Calculations on YSc2Pd3 (No. 123) with DFT (r2SCAN) yield a ρ(300 K) of 13.2 μΩ·cm.
Calculations on Ta3C2 (R-3c) with DFT (PBEsol) yield a ρ(300 K) of 44.1 μΩ·cm.
Calculations on CuNiSn (No. 129) with DFT (PBEsol) yield a ρ(300 K) of 8.2 μΩ·cm.
Calculations on ZrSi2 (No. 181) with DFT (r2SCAN) yield a ρ(300 K) of 25.8 μΩ·cm. When ZrSi2 (phase not stated) is measured, the resistivity is 35 μΩ cm (single crystal, high-purity bulk).
With DFT (r2SCAN), we obtain for TiMo2Ru (No. 71) (lattice fixed to that of TiV2Ru) a ρ(300 K) of 8.1 μΩ·cm.
With DFT (PBEsol), we obtain for ZrTi2VGe2 (P4mm) a ρ(300 K) of 46.5 μΩ·cm.
Calculations on Ta2NbC2 (No. 15) with DFT (r2SCAN) yield a ρ(300 K) of 19.4 μΩ·cm.
With DFT (r2SCAN), we obtain for ScRu6P4 (No. 187) a ρ(300 K) of 47.9 μΩ·cm.